First-principles data

amorphous Y70Ti30 oxide | r²SCAN (remark: a learned potential made the glass) | static dielectric constant: 20.5
amorphous Si0.42Al0.3La0.28OxNy (N/(N+O) = 0.35) | r²SCAN (remark: a learned potential made the glass) | static dielectric constant: 12.6
amorphous Si0.7Al0.3OxNy (N/(N+O) = 0.32) | r²SCAN with HSE06's shift (remark: a learned potential made the glass) | theoretical Tauc gap: 5.57 eV | refractive index at 633 nm: 1.713
amorphous Hf0.55Zr0.34Sr0.11O1.89 | r²SCAN (remark: a learned potential made the glass) | static dielectric constant: 21.5
amorphous Sb26In17Te30Se27 | r²SCAN with HSE06's shift (remark: a learned potential made the glass) | refractive index at 1550 nm: 3.872
amorphous Si50Ca25Ge25 oxide | r²SCAN (remark: a learned potential made the glass) | static dielectric constant: 6.99
amorphous Si56B25Al10Li9 oxide | r²SCAN (remark: a learned potential made the glass) | static dielectric constant: 4.07
amorphous Si0.57Li0.23Zr0.2O1.655 | r²SCAN (remark: a learned potential made the glass) | static dielectric constant: 7.40
amorphous Si0.71La0.29O1.855 | r²SCAN with HSE06's shift (remark: a learned potential made the glass) | refractive index at 633 nm: 1.666
amorphous Sn0.39Ga0.32Zn0.29O1.55 | r²SCAN with HSE06's shift (remark: a learned potential made the glass) | refractive index at 633 nm: 2.024
amorphous Ti0.84Hf0.16O2 | r²SCAN+rVV10 (remark: a learned potential made the glass) | density: 4.853 g/cm³ | Young's modulus: 130 GPa | mean coordination of the cations: 5.78 | mean bond length: 1.973 Å | formation energy: -3.37 eV/atom
amorphous Sn0.67In0.33O1.835 | r²SCAN with HSE06's shift (remark: a learned potential made the glass) | refractive index at 633 nm: 2.094
amorphous Al61Si26Ta13 oxide | r²SCAN+rVV10 (remark: a learned potential made the glass) | density: 3.800 g/cm³ | Young's modulus: 123 GPa | mean coordination of the cations: 4.63 | mean bond length: 1.802 Å | formation energy: -3.10 eV/atom
Co33W67 glass | r²SCAN (remark: a learned potential made the glass) | density: 16.47 g/cm³ | mean coordination: 12.6 | mean bond length: 2.757 Å | formation energy: 0.339 eV/atom
B24Co7Fe62Hf7 glass | r²SCAN (remark: a learned potential made the glass) | density: 8.298 g/cm³ | mean bond length: 2.479 Å | formation energy: -0.0532 eV/atom
amorphous silicon boron yttrium oxide (B/(Si+B+Y) = 0.36, Y/(Si+B+Y) = 0.13) | r²SCAN+rVV10 (remark: a learned potential made the glass) | mean coordination of the cations: 3.93 | mean bond length: 1.693 Å | formation energy: -2.92 eV/atom
amorphous Sn0.63Ge0.27Zn0.1O1.9 | r²SCAN with HSE06's shift (remark: a learned potential made the glass) | theoretical Tauc gap: 2.35 eV | refractive index at 633 nm: 2.019
amorphous C0.29H0.28Si0.27N0.16 (density 2.484 g/cm³) | r²SCAN+rVV10 (remark: a learned potential made the glass) | Young's modulus: 189 GPa | mean coordination: 3.69 | mean bond length: 1.792 Å | formation energy: -0.217 eV/atom | pressure: 1.6 GPa
amorphous Zn62Ga31In7 oxide | r²SCAN+rVV10 (remark: a learned potential made the glass) | density: 5.522 g/cm³ | Young's modulus: 94.4 GPa | mean coordination of the cations: 4.31 | mean bond length: 1.965 Å | formation energy: -1.72 eV/atom
amorphous gallium germanium oxide (Ge/(Ga+Ge) = 0.25) | r²SCAN+rVV10 (remark: a learned potential made the glass) | density: 4.984 g/cm³ | Young's modulus: 106 GPa | mean coordination of the cations: 4.63 | mean bond length: 1.877 Å | formation energy: -1.92 eV/atom
amorphous Ga0.81Zn0.19O1.405 | r²SCAN with HSE06's shift (remark: a learned potential made the glass) | refractive index at 633 nm: 1.896
amorphous Sb30Ge16Te39Se15 | r²SCAN with HSE06's shift (remark: a learned potential made the glass) | refractive index at 1550 nm: 4.760
amorphous Sn0.56Hf0.23Al0.21O1.895 | r²SCAN (remark: a learned potential made the glass) | static dielectric constant: 14.3
amorphous Hf0.6La0.27Si0.13O1.865 | r²SCAN with HSE06's shift (remark: a learned potential made the glass) | theoretical Tauc gap: 5.59 eV | refractive index at 633 nm: 1.999